- freestanding (100)-oriented ZrO₂ thin film 6 cation layers thick, cut from the ferroelectric orthorhombic Pca2_1 phase, P ∥ c, 1 NH₃(ads) per face, 26 Å² cell: r²SCAN+rVV10 (remark: not checked against measurements) mean bond length of NH2 bound to 2 cations (at the surface) 2.26 Å, mean Bader charge of NH2 bound to 2 cations (at the surface) -0.57 e, mean bond length of O bound to 2 cations (at the surface) 2.01 Å, mean Bader charge of O bound to 2 cations (at the surface) -1.26 e, mean bond length of O bound to 3 cations (at the surface) 2.16 Å, mean Bader charge of O bound to 3 cations (at the surface) -1.36 e